Formula; Case; Theory; Remark; Highest-frequency H vibrational mode (harmonic) [cm⁻¹]; Bader charge on H [e]
H_O in low-density a-InGaZnO4 (5.53 g/cm³); charge -1, with H bonded to Zn at 1.63 Å, In at 1.89 Å, and 2.70 Å from the nearest O; DFT (r2SCAN); "a learned potential made the glass; this method's wavenumbers just missed their lab check"; 1726; -0.45